At the r2SCAN+rVV10 level, a film of HfTe3(001) on Ta3AlC2(0001) shows a work of interfacial separation of 2.11 J m-2, a shortest nearest-neighbor distance across the interface of 2.75 Å and a work function of the film minus that of the substrate of -0.27 eV.